Computed values

Calculations on the point defect Co_Cr in trigonal NaCrSe2 [P-3m1] (1 in 9) with DFT (PBEsol) yield a net spin magnetization integrated over the cell of 24 μ_B and a maximum spin magnetic moment on a single atom of 2.929 μ_B.
Calculations on the neutral point defect v_Cl in trigonal CsCrVCl6 [P312] (27-atom cell) with r2SCAN meta-GGA yield a net spin magnetization integrated over the cell of 19 μ_B and a maximum spin magnetic moment on a single atom of 3.531 μ_B.